{"compound": "Pt5S2Se3Te5", "space_group": "P3m1", "system": "neutral Se-on-Pt antisite (site 2 of 5), 60-atom cell, from the pure elements", "method": "r²SCAN+D3(BJ)", "E_form [eV]": 1.81}
{"compound": "In3GaAl2As6", "space_group": "Cm", "system": "Sn substituting for In (site 2 of 3), 1 in 9", "method": "r²SCAN+SOC", "remark": "doubtful: it includes the strain energy of another functional's geometry", "substitutional energy [eV]": 1.41}
{"compound": "Ti3Ru", "space_group": "Immm", "system": "(010) surface, 6.7 Å film", "method": "HSE06 hybrid DFT", "computed band gap [eV]": 0.00}
{"compound": "Sn3RhIr2Mg3", "space_group": "#189", "system": "neutral magnesium-on-tin antisite (Mg_Sn), 27-atom cell", "method": "r²SCAN+rVV10", "mean density of states in a window of roughly ±0.4 eV centred on E_F [states/eV per atom]": 0.416}
{"compound": "InNi4Ca2Sb3", "space_group": "#21", "system": "lanthanum-for-calcium substitution (La_Ca), 1 in 6", "method": "HSE06 hybrid DFT", "remark": "doubtful: it includes the strain energy of another functional's geometry", "substitutional energy [eV]": -1.18}
{"compound": "CaMg3O8", "space_group": "R-3", "method": "DFT-LDA", "remark": "doubtful: it includes the strain energy of another functional's geometry", "energy of mixing ΔE_mix (reference states: MgO2 and CaO2, both in space group Pa-3) [meV/atom]": 9.829}
{"compound": "Sn5As4P", "space_group": "#139", "system": "(1 0 0) slab, 6.0 Å film", "method": "GGA-PBEsol", "remark": "doubtful: the cell's symmetry or starting geometry may have kept it from a lower structure", "electron work function [eV]": 4.65}
{"compound": "PbCl3", "space_group": "#225", "method": "GGA-PBEsol", "G_H [GPa]": 9.87, "polycrystalline Young's modulus (Hill) [GPa]": 26.44, "C11 [GPa]": 73.35, "C12 [GPa]": 4.70, "C44 [GPa]": 2.75, "ν_H": 0.340}
{"compound": "Sr2MgCd3Sb2Bi2", "space_group": "#8", "method": "r2SCAN meta-GGA", "atomic volume [Å3/atom]": 31.5}
{"compound": "Cu8Co", "space_group": "#139", "system": "(0 0 1) slab, 7.1 Å film", "method": "HSE06 hybrid DFT", "magnetization M [μ_B/atom]": 0.21}
{"compound": "Bi2CaO4", "space_group": "#166", "method": "DFT-LDA", "atomic volume [Å3/atom]": 17.7}
{"compound": "Ag5IrSc6", "space_group": "#65", "method": "GGA-PBEsol", "lowest zone-center optical phonon frequency (negative if imaginary) [1/cm]": 38.59}
{"compound": "PbIn7O12", "space_group": "#1", "system": "middle pair", "method": "r2SCAN meta-GGA", "closest separation of the Pb atom pair [Å]": 3.990}
{"compound": "Bi2SnBa2", "space_group": "#127", "system": "neutral barium-site vacancy (V_Ba), 30-atom cell, from the pure elements", "method": "GGA-PBEsol", "remark": "doubtful", "E_form [eV]": 2.65}
{"compound": "Ca2Pd4InSn", "space_group": "P-3m1", "system": "(10-10) surface, 7.9 Å film", "method": "GGA-PBEsol", "electron work function [eV]": 3.56}
{"compound": "CuCo3Nb2", "space_group": "#40", "system": "(1 1 0) slab, 8.5 Å film", "method": "HSE06 hybrid DFT", "computed band gap [eV]": 0.00}
{"compound": "MoReS3Se", "space_group": "Cm", "system": "sheet, 1 layer", "method": "r²SCAN+SOC", "remark": "doubtful", "electron work function [eV]": 4.29}
{"compound": "MgCdSe2", "space_group": "P3m1", "system": "neutral Se vacancy (site 6 of 6), 48-atom cell, from the pure elements", "method": "r2SCAN meta-GGA", "E_form [eV]": 4.63}
{"compound": "Sn5Ge5Si2", "space_group": "Cm", "method": "HSEsol", "mean density of states in a window of roughly ±0.4 eV centred on E_F [states/eV per atom]": 0.037}
{"compound": "Pd9Ag2Sn", "space_group": "P4/mmm", "system": "neutral Pd vacancy (site 3 of 4), 24-atom cell, from the pure elements", "method": "r²SCAN+SOC", "remark": "doubtful: it includes the strain energy of another functional's geometry", "E_form [eV]": 1.25}
{"compound": "InAl5N5As", "space_group": "P3m1", "system": "Si substituting for In, 1 in 4", "method": "HSE06 hybrid DFT", "substitutional energy [eV]": -3.15}
{"compound": "Ta4Zr2C5Si", "space_group": "#6", "system": "neutral carbon-site vacancy (V_C) (site 1 of 5), 24-atom cell", "method": "GGA-PBEsol", "mean density of states in a window of roughly ±0.4 eV centred on E_F [states/eV per atom]": 0.377}
{"compound": "Cd7ZnO8", "space_group": "P4/mmm", "system": "Sb substituting for Cd (site 3 of 4), 1 in 14", "method": "DFT-LDA", "mean density of states in a window of roughly ±0.4 eV centred on E_F [states/eV per atom]": 0.059}
{"compound": "Ni3Pd2", "space_group": "#6", "method": "r2SCAN meta-GGA", "mass per unit volume [g cm⁻³]": 10.29, "average nearest-neighbor distance [Å]": 2.493, "a-axis lattice constant [Å]": 6.343, "b-axis lattice constant [Å]": 2.661, "c [Å]": 7.643, "lattice angle β of the conventional cell [deg]": 103.2}
{"compound": "WSi2C3", "space_group": "#119", "system": "(1 0 0) slab, 4.7 Å film", "method": "GGA-PBEsol", "electron work function [eV]": 5.16}
{"compound": "HfZnN2", "space_group": "#156", "system": "germanium-for-nitrogen substitution (Ge_N) (6-fold site), 1 in 18", "method": "r²SCAN+D3(BJ)", "remark": "doubtful: it includes the strain energy of another functional's geometry", "substitutional energy [eV]": 4.65}
{"compound": "Sc2AgGa", "space_group": "P4/mmm", "method": "r²SCAN+SOC", "atomic volume [Å3/atom]": 19.3}
{"compound": "GaAl3Ba2Se8", "space_group": "#6", "method": "PET-MAD-S 1.6 (machine-learned potential)", "atomic volume [Å3/atom]": 29.2}
{"compound": "Al3CuCo2", "space_group": "#123", "system": "(1 1 0) slab, 4.0 Å film", "method": "r2SCAN meta-GGA", "mean density of states in a window of roughly ±0.2 eV centred on E_F [states/eV per atom]": 0.475, "maximum spin magnetic moment on a single atom [μ_B]": 1.299}
{"compound": "MgNi4Ga3", "space_group": "R-3m", "system": "(10-10) surface, 5.9 Å film", "method": "DFT-LDA", "electron work function [eV]": 4.34}
{"compound": "HfIrAl2", "space_group": "Cmcm", "system": "(010) surface, 9.6 Å film", "method": "GGA-PBEsol", "specific surface energy [J m⁻²]": 2.01}
{"compound": "CoRhIrV", "space_group": "#10", "method": "optB86b-vdW", "mean density of states in a window of roughly ±0.4 eV centred on E_F [states/eV per atom]": 0.816}